Computed values

PET-OMAD-S (machine-learned potential) predicts that SrAgBr6 [P-1] has a bulk modulus of 12 GPa.
HSE06 predicts that Pb3Zn2Se5 [R3m] (-1% biaxial strain in the (0001) plane) has a calculated band gap of 1.26 eV.
r2SCAN predicts that Li3Tl2Br5 [C2/m] has a harmonic average of the effective mass of holes over crystal directions of 0.697 m_0 and a Γ-point frequency of the computational cell's topmost phonon branch of 345.1 cm⁻¹.
rev-vdW-DF2 gives B4AsN3 [P-43m] a calculated band gap of 0.73 eV.
HSE12s+SOC gives RuPt2Al4 [R-3m] (-2% uniaxial strain along [0001]) a mean atomic volume of 14.7 A^3/atom.
optB88-vdW gives Ir5Si [Cmmm] a calculated band gap of 0.00 eV.
r2SCAN predicts that MnCo3 [R-3m] has a calculated band gap of 0.00 eV.
HSE06 gives TaTiSi2P2 [P4mm] a calculated band gap of 0.00 eV.
r2SCAN gives W3S8O [Cmmm] (at 8 GPa) a DOS within ~0.4 eV of EF of 0.476 states/eV per atom.
r2SCAN gives H2MgO2 [Cm] a volumetric mass density of 2.500 g/cm^3, an average nearest-neighbour interatomic distance of 1.185 Å, a lattice constant a of 6.083 Å, a b of 9.619 Å, a unit-cell parameter c of 3.058 Å and a conventional unit-cell parameter β of 120.0 deg. Measurements on H2MgO2 (brucite, P-3m1) find a density of 2360 kg/m³ (288 K).
HSE06 predicts that Ti5MoCo4 [P4/mmm] (-0.75% biaxial strain in the (110) plane) has a mean atomic volume of 13.3 A^3/atom.
HSE06 gives Nb2CrMn [Fm-3m] (+2% uniaxial strain along [001]) a DOS within ~0.2 eV of EF of 0.697 states/eV per atom, a mean magnitude of the group velocity on the Fermi surface of 4.826 10⁵ m/s, an energy relative to the unstrained structure of 6.274 meV/atom and a σ (uniaxial, tension positive) of 7.328 GPa.
r2SCAN gives KIrSe2 [R3m] a mean atomic volume of 23.1 A^3/atom.
PET-OMAD-S+D3(BJ) (machine-learned potential) predicts that W3MoS3Se5 [P3m1] (-2% biaxial strain in the (0001) plane) has a mean atomic volume of 17.4 A^3/atom.
HISS predicts that Al4PAs2Sb [P-42m] (on the lattice of Ga4PAs2Sb) has a calculated band gap of 1.53 eV.
r2SCAN+D4 predicts that Ba2SrCaBi2Br2 [R3m] has an average ε∞ of 5.535, a n_avg (long-wavelength limit, mean over directions) of 2.353 and a birefringence Δn (ne − no) of -0.148.
r2SCAN gives YSc2InN4 [Cmmm] a lattice constant a of 6.519 Å, a b of 9.378 Å, a unit-cell parameter c of 3.301 Å, a volumetric mass density of 5.755 g/cm^3, an average nearest-neighbour interatomic distance of 2.315 Å and a minimum distance from Sc to its nearest neighbors of 2.319 Å.
PBEsol predicts that Sr2AgO2Br [R-3m] (remark: without LO-TO splitting) has a top zone-centre optical mode of 543 cm⁻¹.
HSE12s predicts that Au2SnSb [R-3m] (-0.75% biaxial strain in the (11-20) plane) has a calculated band gap of 0.00 eV.
r2SCAN gives zinc-blende indium phosphide (+1.8% shear strain between [001] and [110]) an energy relative to the unstrained structure of 1.195 meV/atom and a stress in shear of 0.826 GPa.
PBEsol predicts that CsH2I [Pmmn] has a mean atomic volume of 29.7 A^3/atom.
r2SCAN predicts that ZrMo3N2 [Amm2] (remark: without LO-TO splitting) has a top zone-centre optical mode of 676 cm⁻¹.
MACE-MPA-0+D3(BJ) (machine-learned potential) gives InGaAl3P5 [Imm2] (+1% biaxial strain in the (001) plane) an energy relative to the unstrained structure of 1.386 meV/atom and a mean in-plane stress σ∥ (positive = tensile) of 1.044 GPa.
rigid-ion Morse (force field) gives MgZnO2 [P4/mmm] (+0.5% uniaxial strain along [110]) an energy relative to the unstrained structure of 0.172 meV/atom and a σ (uniaxial, tension positive) of 1.176 GPa.
HSE06+D3 predicts that Mg2Al2Te4Se [P-3m1] (-0.5% uniaxial strain along [1-100]) (remark: without LO-TO splitting) has a top zone-centre optical mode of 421 cm⁻¹.
GFN1-xTB (tight binding) predicts that Al3PAs2 [I-4m2] (+1.6% biaxial strain in the (110) plane) has a softest optical mode frequency at q = 0 (negative if unstable) of 62.03 cm⁻¹.
r2SCAN predicts that NbMoN [P4/nmm] (+2% biaxial strain in the (001) plane, other dimensions held) has a calculated band gap of 0.00 eV.
r2SCAN predicts that FrRb3Se2 [P-4m2] has a lattice constant a of 5.804 Å, a unit-cell parameter c of 8.208 Å, a volumetric mass density of 3.829 g/cm^3, an average nearest-neighbour interatomic distance of 3.537 Å and an average bond length from Se to its 8 closest atoms of 3.555 Å.
r2SCAN predicts that Si2GeP4 [Imma] has an average bond length from Si to its 4 closest atoms of 2.337 Å.
GW (G0W0@HSE06) predicts that SrZnAsH [P3m1] has a calculated direct gap Eg,dir of 2.525 eV.
r2SCAN predicts that In3YSb2Te6 [Cm] (remark: doubtful) has an average ε∞ of 17.39 and a n_avg (long-wavelength limit, mean over directions) of 4.171.
BEEF-vdW gives AlB [R-3m] a DOS within ~0.2 eV of EF of 0.195 states/eV per atom and a mean magnitude of the group velocity on the Fermi surface of 12.94 10⁵ m/s.